Cu substituting for Ir (Cu_Ir) (14-fold site) in Mg₂Ir₅ZnB₂ (P4/mbm, #127) (1 out of 20) was studied in PET-OMat-S (machine-learned potential), where its substitution energy equals 0.4 eV. Within PBEsol+DMFT, Mg substituting for Mn (Mg_Mn) in theta-MnN (I4/mmm, #139) (1 out of 16) is found to have a largest lasting magnetic moment of any d shell in the paramagnetic regime of 3.741 μ_B and a highest instantaneous on-site magnetic moment of the d electrons of 3.914 μ_B.